{"formula": "heterobilayer with MoSe2 on top of polar CuBiP2Se6", "case": "2×2 on 1×1, polar layer lattice-matched by strain and polarized toward MoSe2, contact on its copper side", "xc": "r2SCAN+rVV10", "remark": "not checked against measurements", "valence band edge of MoSe2 relative to the vacuum below the polar layer [eV]": -5.847, "conduction band offset (MoSe2's edge minus the polar layer's) [eV]": 0.041, "conduction band edge of MoSe2 relative to the vacuum below the polar layer [eV]": -4.265}